Calculated properties

Ti9O2N4 [P-3c1] was studied in r²SCAN (remark: with most of the surface rearranged), where its elongation of the equilibrium shape equals 1.12, its flatness of the equilibrium shape equals 1, its mean surface energy of the equilibrium shape equals 2.146 J/m², its formation energy of a 5 nm particle equals -1.659 eV per atom and its sphericity of the equilibrium shape equals 0.95.

Within r²SCAN, Bi3ScO6 [R-3] is found to have an elongation of the equilibrium shape of 2.17, a flatness of the equilibrium shape of 1, a share of the equilibrium shape on its main form of face of 71 %, a mean surface energy of the equilibrium shape of 0.35 J/m², a formation energy of a 5 nm particle of -1.819 eV per atom and a sphericity of the equilibrium shape of 0.85.

NaSc3S4 [P63/mmc] was studied in r²SCAN, where its elongation of the equilibrium shape equals 1, its flatness of the equilibrium shape equals 1.25, its mean surface energy of the equilibrium shape equals 0.809 J/m², its formation energy of a 5 nm particle equals -1.929 eV per atom and its sphericity of the equilibrium shape equals 0.92.

Within r²SCAN, Sc2C [#164] is found to have an elongation of the equilibrium shape of 1, a flatness of the equilibrium shape of 1.37, a mean surface energy of the equilibrium shape of 1.22 J/m² and a formation energy of a 5 nm particle of -0.369 eV per atom.

ZrSe5 [Cmcm] was studied in r2SCAN+D4, where its elongation of the equilibrium shape equals 1.38, its flatness of the equilibrium shape equals 3.5, its share of the equilibrium shape on its main form of face equals 58 %, its mean surface energy of the equilibrium shape equals 0.24 J/m², its formation energy of a 5 nm particle equals -0.723 eV per atom and its sphericity of the equilibrium shape equals 0.68.

Within r2SCAN+rVV10, Cu2SiSe3 [#44] is found to have an elongation of the equilibrium shape of 1.15, a flatness of the equilibrium shape of 1.218, a share of the equilibrium shape on its main form of face of 28 %, a mean surface energy of the equilibrium shape of 0.46 J/m², a formation energy of a 5 nm particle of -0.258 eV per atom and a sphericity of the equilibrium shape of 0.90.

Within r2SCAN+rVV10, CdBa2Se3 [#62] is found to have an elongation of the equilibrium shape of 1.07, a flatness of the equilibrium shape of 1.049, a share of the equilibrium shape on its main form of face of 24 %, a mean surface energy of the equilibrium shape of 0.59 J/m², a formation energy of a 5 nm particle of -1.722 eV per atom and a sphericity of the equilibrium shape of 0.93.

EuPm2 [#139] was studied in r²SCAN, where its elongation of the equilibrium shape equals 1, its flatness of the equilibrium shape equals 1.13, its share of the equilibrium shape on its main form of face equals 38 %, its mean surface energy of the equilibrium shape equals 0.77 J/m², its formation energy of a 5 nm particle equals 0.236 eV per atom and its sphericity of the equilibrium shape equals 0.94.

Within r2SCAN+rVV10, Ba2PtO3 [Immm] is found to have an elongation of the equilibrium shape of 1.12, a flatness of the equilibrium shape of 1.28, a share of the equilibrium shape on its main form of face of 36 %, a mean surface energy of the equilibrium shape of 0.88 J/m², a formation energy of a 5 nm particle of -2.115 eV per atom and a sphericity of the equilibrium shape of 0.878.

Al2YbGe2 [#164] was studied in r²SCAN, where its elongation of the equilibrium shape equals 1.01, its flatness of the equilibrium shape equals 1, its share of the equilibrium shape on its main form of face equals 42 %, its mean surface energy of the equilibrium shape equals 0.938 J/m², its formation energy of a 5 nm particle equals -0.343 eV per atom and its sphericity of the equilibrium shape equals 0.94.

ZrSiS [#129] was studied in r2SCAN+rVV10, where its elongation of the equilibrium shape equals 1, its flatness of the equilibrium shape equals 2.59, its share of the equilibrium shape on its main form of face equals 54 %, its mean surface energy of the equilibrium shape equals 1.074 J/m², its formation energy of a 5 nm particle equals -1.224 eV per atom and its sphericity of the equilibrium shape equals 0.79.

Within r²SCAN, CuHgF5 [C2/m] (remark: with most of the surface rearranged) is found to have an elongation of the equilibrium shape of 1.27, a flatness of the equilibrium shape of 1.27, a share of the equilibrium shape on its main form of face of 26 %, a mean surface energy of the equilibrium shape of 0.513 J/m², a formation energy of a 5 nm particle of -1.572 eV per atom and a sphericity of the equilibrium shape of 0.91.

Within r2SCAN+U, ScCuBa2O4 [#123] is found to have an elongation of the equilibrium shape of 1.19, a flatness of the equilibrium shape of 1, a share of the equilibrium shape on its main form of face of 46 %, a mean surface energy of the equilibrium shape of 0.94 J/m², a formation energy of a 5 nm particle of -2.745 eV per atom and a sphericity of the equilibrium shape of 0.948.

Zr6As2O [#12] was studied in r²SCAN, where its elongation of the equilibrium shape equals 1.11, its flatness of the equilibrium shape equals 1.049, its share of the equilibrium shape on its main form of face equals 36 %, its mean surface energy of the equilibrium shape equals 1.64 J/m², its formation energy of a 5 nm particle equals -1.085 eV per atom and its sphericity of the equilibrium shape equals 0.94.

Ba6Mg11F34 [P-1] was studied in r²SCAN, where its elongation of the equilibrium shape equals 1.053, its flatness of the equilibrium shape equals 1.02, its share of the equilibrium shape on its main form of face equals 18 %, its mean surface energy of the equilibrium shape equals 0.70 J/m², its formation energy of a 5 nm particle equals -3.895 eV per atom and its sphericity of the equilibrium shape equals 0.93.

Within r²SCAN, Fe3MnSi4 [#146] is found to have an elongation of the equilibrium shape of 1, a flatness of the equilibrium shape of 1.01, a mean surface energy of the equilibrium shape of 1.97 J/m², a formation energy of a 5 nm particle of -0.113 eV per atom and a sphericity of the equilibrium shape of 0.96.

Within r²SCAN, ZrSc2Te4 [#12] is found to have an elongation of the equilibrium shape of 1.02, a flatness of the equilibrium shape of 2.43, a share of the equilibrium shape on its main form of face of 55 %, a mean surface energy of the equilibrium shape of 0.39 J/m², a formation energy of a 5 nm particle of -1.192 eV per atom and a sphericity of the equilibrium shape of 0.77.

Within r²SCAN, beta-Mg2P2O7 [C2/m] is found to have an elongation of the equilibrium shape of 1.49, a flatness of the equilibrium shape of 1.36, a share of the equilibrium shape on its main form of face of 65 %, a mean surface energy of the equilibrium shape of 0.71 J/m², a formation energy of a 5 nm particle of -2.708 eV per atom and a sphericity of the equilibrium shape of 0.826.

KAuS [Cmcm] was studied in r2SCAN+rVV10 (remark: with most of the surface rearranged), where its elongation of the equilibrium shape equals 1.206, its flatness of the equilibrium shape equals 1.14, its share of the equilibrium shape on its main form of face equals 23 %, its mean surface energy of the equilibrium shape equals 0.39 J/m², its formation energy of a 5 nm particle equals -0.760 eV per atom and its sphericity of the equilibrium shape equals 0.93.

Hf2Y2N3 [#12] was studied in r²SCAN, where its elongation of the equilibrium shape equals 1.21, its flatness of the equilibrium shape equals 1.01, its share of the equilibrium shape on its main form of face equals 68 %, its mean surface energy of the equilibrium shape equals 1.45 J/m², its formation energy of a 5 nm particle equals -1.472 eV per atom and its sphericity of the equilibrium shape equals 0.83.

Within r²SCAN, PdNaH2 [#123] is found to have an elongation of the equilibrium shape of 1, a flatness of the equilibrium shape of 1.33, a share of the equilibrium shape on its main form of face of 52 %, a mean surface energy of the equilibrium shape of 0.71 J/m², a formation energy of a 5 nm particle of -0.242 eV per atom and a sphericity of the equilibrium shape of 0.93.

Zr2PCl2 [#164] was studied in r2SCAN+D4, where its elongation of the equilibrium shape equals 1, its flatness of the equilibrium shape equals 8.22, its share of the equilibrium shape on its main form of face equals 80 %, its mean surface energy of the equilibrium shape equals 0.21 J/m² and its sphericity of the equilibrium shape equals 0.48.

Ti5Ge4 [#62] was studied in r²SCAN, where its elongation of the equilibrium shape equals 1.01, its flatness of the equilibrium shape equals 1.04, its share of the equilibrium shape on its main form of face equals 17 %, its mean surface energy of the equilibrium shape equals 1.786 J/m², its formation energy of a 5 nm particle equals -0.515 eV per atom and its sphericity of the equilibrium shape equals 0.97.

Ni2ZrSrAs2 [#194] was studied in r²SCAN, where its elongation of the equilibrium shape equals 1.08, its flatness of the equilibrium shape equals 1, its share of the equilibrium shape on its main form of face equals 40 %, its mean surface energy of the equilibrium shape equals 1.185 J/m², its formation energy of a 5 nm particle equals -0.776 eV per atom and its sphericity of the equilibrium shape equals 0.95.

Within r²SCAN, Lu6Se2S3 [C2/m] is found to have an elongation of the equilibrium shape of 1, a flatness of the equilibrium shape of 1, a share of the equilibrium shape on its main form of face of 66 %, a mean surface energy of the equilibrium shape of 0.64 J/m², a formation energy of a 5 nm particle of -1.619 eV per atom and a sphericity of the equilibrium shape of 0.81.

Within r²SCAN, phi-Al10Mn3 is found to have an elongation of the equilibrium shape of 1.02, a flatness of the equilibrium shape of 1, a share of the equilibrium shape on its main form of face of 32 %, a mean surface energy of the equilibrium shape of 1.44 J/m², a formation energy of a 5 nm particle of -0.049 eV per atom and a sphericity of the equilibrium shape of 0.97.

Within r²SCAN, Nb5W4 [I4/mmm] is found to have an elongation of the equilibrium shape of 1.03, a flatness of the equilibrium shape of 1, a mean surface energy of the equilibrium shape of 2.84 J/m², a formation energy of a 5 nm particle of 0.341 eV per atom and a sphericity of the equilibrium shape of 0.95.

Ir3Cr [#221] was studied in r²SCAN, where its elongation of the equilibrium shape equals 1, its flatness of the equilibrium shape equals 1, its share of the equilibrium shape on its main form of face equals 55 %, its mean surface energy of the equilibrium shape equals 2.842 J/m², its formation energy of a 5 nm particle equals 0.063 eV per atom and its sphericity of the equilibrium shape equals 0.94.

Within r²SCAN, Ru3ZrO8 [#71] is found to have an elongation of the equilibrium shape of 1.29, a flatness of the equilibrium shape of 1.012, a mean surface energy of the equilibrium shape of 1.27 J/m², a formation energy of a 5 nm particle of -1.623 eV per atom and a sphericity of the equilibrium shape of 0.88.

Within r²SCAN, W2La2O9 [#2] is found to have an elongation of the equilibrium shape of 1.07, a flatness of the equilibrium shape of 1.22, a share of the equilibrium shape on its main form of face of 19 %, a mean surface energy of the equilibrium shape of 0.68 J/m², a formation energy of a 5 nm particle of -2.957 eV per atom and a sphericity of the equilibrium shape of 0.908.

Within r²SCAN, Ta3Si2 [#127] is found to have an elongation of the equilibrium shape of 1, a flatness of the equilibrium shape of 1.05, a mean surface energy of the equilibrium shape of 2.218 J/m², a formation energy of a 5 nm particle of -0.335 eV per atom and a sphericity of the equilibrium shape of 0.95.

MoSc6O12 [#148] was studied in r²SCAN, where its elongation of the equilibrium shape equals 1, its flatness of the equilibrium shape equals 1.21, its share of the equilibrium shape on its main form of face equals 64 %, its mean surface energy of the equilibrium shape equals 0.968 J/m², its formation energy of a 5 nm particle equals -3.397 eV per atom and its sphericity of the equilibrium shape equals 0.85.